MgCdZn3Se5 (R3m) | BLYP | E<sub>form</sub>: -0.90 eV/atom
Cs2La2ZnCdSe6 (Amm2) | r2SCAN+D4 (remark: doubtful: it includes the strain energy of another functional's geometry) | E<sub>form</sub>: -1.66 eV/atom
tetragonal Y<sub>2</sub>AuIn (P4/mmm) | BLYP (remark: doubtful: it includes the strain energy of another functional's geometry) | E<sub>form</sub>: -0.68 eV/atom
orthorhombic Ge<sub>7</sub>C (Amm2) | LDA | E<sub>form</sub>: 0.34 eV/atom
orthorhombic BaSr<sub>2</sub>CaTe<sub>4</sub> (Cmmm) | SCAN | E<sub>form</sub>: -1.93 eV/atom
monoclinic Cu<sub>4</sub>SnPbSe<sub>6</sub> (Cm) | PET-OMat-S (machine-learned potential) | E<sub>form</sub>: -0.25 eV/atom
tetragonal CGe<sub>3</sub> (P-4m2) | LAK | E<sub>form</sub>: 0.58 eV/atom
monoclinic Ba<sub>2</sub>CaZnC<sub>4</sub>O<sub>12</sub> (Pm) | r2SCAN | E<sub>form</sub>: -2.21 eV/atom
trigonal Pt<sub>3</sub>SSe<sub>2</sub>Te<sub>3</sub> (P3m1) | MS1 (remark: doubtful: it includes the strain energy of another functional's geometry) | E<sub>form</sub>: -0.35 eV/atom
trigonal W<sub>2</sub>TaSi<sub>2</sub>C<sub>5</sub> (P3m1) | PBEsol | E<sub>form</sub>: 0.26 eV/atom
cubic HfOsIrAl (F-43m) | PET-OMAD-S+D3(BJ) (machine-learned potential) | E<sub>form</sub>: -0.79 eV/atom
AgSbSe (C2/m) | HSE06 | E<sub>form</sub>: -0.10 eV/atom
BiAsO4 (Pbcn) | r2SCAN+D3(BJ) | E<sub>form</sub>: -1.45 eV/atom [experiment: BiAsO4 (phase not stated): formation enthalpy -1.3736 eV/atom (298.15 K)]
orthorhombic ordered Ca<sub>0.75</sub>Sr<sub>0.25</sub>O (Cmmm) | PBEsol (remark: doubtful: two programs disagree under PBEsol) | E<sub>form</sub>: -2.98 eV/atom
tetragonal ordered Au<sub>4</sub>Sn<sub>0.5</sub>Si<sub>0.5</sub> (P-42m) | PET-OMat-S (machine-learned potential) | E<sub>form</sub>: 0.02 eV/atom
trigonal Ga<sub>3</sub>As<sub>2</sub>Sb (P3m1) | LDA (remark: doubtful: it includes the strain energy of another functional's geometry) | E<sub>form</sub>: -0.23 eV/atom